When LiRhS2 [P-3m1] is calculated with r2SCAN+D3(BJ)-ATM (remark: doubtful), the static dielectric constant is 16.4. We ran N12 on AuIrO2 [P63/mmc] (remark: doubtful) and found that its static dielectric constant is 13.3. When the zinc aluminum bismuth oxide Zn2AlBiO6 [R3] (biaxial ε∥ = -2%, (11-20) plane) is calculated with r²SCAN, the static dielectric constant is 14.6. We ran PBEsol on the indium gallium phosphide InGa4P5 [R3m] (ε_[0001] = +2%, uniaxial) (remark: doubtful) and found that its static dielectric constant is 13.4. When SrSbPO6 [P312] (in the unit cell of SrSbAsO6) is calculated with r²SCAN, the static dielectric constant is 10.7. When GeGa2O4 [Ama2] (biaxial ε∥ = -2%, (010) plane) is calculated with PBEsol, the static dielectric constant is 11.4. When the barium thallium tantalum oxide Ba2TlTaO6 [Fm-3m] is calculated with r²SCAN, the static dielectric constant is 41.3. When Ca2Mg2AsSe2Cl [Imm2] is calculated with PBEsol, the static dielectric constant is 28.4.